DFT results

When Zr$_{2}$Hf$_{3}$Se$_{7}$Te$_{3}$ [P3m1, trigonal] is calculated with rVV10, the N(E) within ~0.4 eV of E$_{F}$ is 0.254 states/eV per atom.